The (110) surface of Th4Ru3 (I-43d) was studied in r²SCAN (remark: perhaps lowered by a distortion), where its γ_surf equals 1.14 J/m².
Within r²SCAN, the Al2O3(21-31) surface (R-3) is found to have a γ_surf of 1.49 J/m². Experiment gives Al2O3 (phase not stated) a mean surface energy of 0.905 J/m² (polycrystal).
the Mg2CdAs2(101) surface (Ibca) was studied in r²SCAN, where its γ_surf equals 0.65 J/m².
The (001) surface of InGaAl2Sb4 (I-42m) was studied in r²SCAN+rVV10, where its γ_surf equals 0.86 J/m².
The (11-20) surface of ScGaO3 (P63cm) was studied in r²SCAN, where its γ_surf equals 1.12 J/m².
Within r²SCAN, the LiAg4F5(101) surface (I4) (remark: may be polar) is found to have a γ_surf of 0.54 J/m².
Within r²SCAN, the (100) surface of Lu6Sc5SiO17N (Cm) is found to have a γ_surf of 1.22 J/m².
the Al5AsP4(010) surface (Cmc21) was studied in r²SCAN, where its γ_surf equals 0.88 J/m².
Within r²SCAN, the Na3PtAg2Sn3(101) surface (Cmc21) (remark: perhaps lowered by a distortion) is found to have a γ_surf of 0.49 J/m².
the NiAs-type VTe(11-20) surface was studied in r²SCAN+rVV10, where its γ_surf equals 1.22 J/m².
the CaO(0001) surface (P63/mmc) was studied in r²SCAN, where its γ_surf equals 0.70 J/m². Experimentally, CaO (Fm-3m) has a mean surface energy of 1.31 J/m² (heat of solution).
the AlSi2C2N(162) surface (Pmn21) was studied in r²SCAN (remark: may be polar), where its γ_surf equals 2.93 J/m².